| crystal | case | method | remark | result |
|---|---|---|---|---|
| Si dangling bond (backed by three O) with added F near the interface of SiO2 on Si(001) (model 4) | a-SiO$_2$ side of interface 1, d = 3.3 Å | HISS | one site in one model; the site was built around H, so may be tight; a lower structure may be missing; not checked against measurements | binding energy (positive if bound) relative to a free F atom (charge 0 before and after) 7.07 eV; binding energy (positive if bound) relative to a free F atom (Fermi level at the CBM of Si) 7.07 eV |
| C on O's site with added F near the interface of amorphous SiO$_2$ on amorphous InGaZnO$_4$ (model 2) | a-InGaZnO$_4$ side of interface 1, d = 2.0 Å | HSE06 | one site in one model; includes a wider rearrangement of the stack; an unsure charge correction; not checked against measurements | binding energy (positive if bound) relative to a free F atom (charge +3 before and after) 3.94 eV; binding energy (positive if bound) relative to a free F atom (Fermi level at the VBM of amorphous InGaZnO4) 1.06 eV; binding energy (positive if bound) relative to a free F atom (Fermi level at mid-gap of amorphous InGaZnO4) 2.37 eV; binding energy (positive if bound) relative to a free F atom (Fermi level at the CBM of amorphous InGaZnO4) 3.68 eV |
| Sn_Ga with added F near the a-Al$_2$O$_3$/a-InGaZnO$_4$ interface | a-InGaZnO$_4$ side of interface 1, d = 0.6 Å | HISS | one site in one model; not checked against measurements | binding energy (positive if bound) relative to a free F atom (Fermi level at mid-gap of amorphous InGaZnO4) 1.18 eV; binding energy (positive if bound) relative to a free F atom (Fermi level at the CBM of amorphous InGaZnO4) 2.96 eV |
| As dangling-bond defect (two As–Ga back bonds, one As–In) after F addition, in the interfacial region of Al$_2$O$_3$ on In$_{0.5}$Ga$_{0.5}$As(110) | d = 1.0 Å from interface 2 into In$_{0.5}$Ga$_{0.5}$As, lower In$_{0.5}$Ga$_{0.5}$As(110)/Al$_2$O$_3$ interface | HISS | one site in one model; the site was built around H, so may be tight; a lower structure may be missing; the passivant doesn't stay bonded at the defect; the defect moves or rebonds away from this site; its depth differs with its charge; not checked against measurements | binding energy (positive if bound) relative to a free F atom (charge -1 before and after) 3.03 eV |
| a Si dangling bond (backed by two Si and one Ge) with added F near the interface of HfO2/SiO2 on Si0.75Ge0.25(001) strained to Si | 0.5 Å into the Si0.75Ge0.25 from interface 1, the upper (001) face of Si0.75Ge0.25 against SiO2 | r2SCAN | one site in one model; the site was built around H, so may be tight; a lower structure may be missing; not checked against measurements | binding energy (positive if bound) relative to a free F atom (charge 0 before and after) 5.80 eV; binding energy (positive if bound) relative to a free F atom (Fermi level at the VBM of Si0.75Ge0.25) 5.80 eV; binding energy (positive if bound) relative to a free F atom (Fermi level at mid-gap of Si0.75Ge0.25) 5.80 eV; binding energy (positive if bound) relative to a free F atom (Fermi level at the CBM of Si0.75Ge0.25) 5.57 eV |
| V_O with added F near the a-HfO$_2$/a-InGaZnO$_4$ interface | a-InGaZnO$_4$ side of interface 1, d = 1.0 Å | HISS | one site in one model; includes a wider rearrangement of the stack; not checked against measurements | binding energy (positive if bound) relative to a free F atom (charge +1 before and after) 6.60 eV |
| V_O with added F near the a-HfO$_2$/a-InGa$_3$Zn$_2$O$_8$ interface | a-InGa$_3$Zn$_2$O$_8$ side of interface 1, d = 0.7 Å | r2SCAN | one site in one model; includes a wider rearrangement of the stack; not checked against measurements | binding energy (positive if bound) relative to a free F atom (charge +1 before and after) 5.62 eV |
| an O vacancy with added F near the interface of amorphous Al2O3 on amorphous InGaZn4O7 | 0.2 Å into the amorphous Al2O3 from interface 1 | HISS | one site in one model; a nearby site is lower; a lower state of another sort isn't counted; not checked against measurements | binding energy (positive if bound) relative to a free F atom (charge +1 before and after) 6.34 eV |
| •Si≡C3 center with F added close to the interface of SiO$_2$ with (11-20)-oriented 4H-SiC | d = 0.8 Å into 4H-SiC from interface 1 | HISS | one site in one model; the site was built around H, so may be tight; a lower structure may be missing; not checked against measurements | binding energy (positive if bound) relative to a free F atom (charge +1 before and after) 5.41 eV; binding energy (positive if bound) relative to a free F atom (charge 0 before and after) 6.43 eV; binding energy (positive if bound) relative to a free F atom (Fermi level at the VBM of 4H-SiC) 5.67 eV; binding energy (positive if bound) relative to a free F atom (Fermi level at mid-gap of 4H-SiC) 6.42 eV; binding energy (positive if bound) relative to a free F atom (Fermi level at the CBM of 4H-SiC) 6.08 eV |
| an O vacancy with added F near the interface of amorphous Al2O3 on amorphous In3GaZn2O8 | 2.6 Å into the amorphous In3GaZn2O8 from interface 1 | r2SCAN | one site in one model; the defect moves or rebonds away from this site; a lower structure may be missing; not checked against measurements | binding energy (positive if bound) relative to a free F atom (Fermi level at the VBM of amorphous In3GaZn2O8) 4.23 eV; binding energy (positive if bound) relative to a free F atom (Fermi level at mid-gap of amorphous In3GaZn2O8) 4.82 eV; binding energy (positive if bound) relative to a free F atom (Fermi level at the CBM of amorphous In3GaZn2O8) 5.41 eV |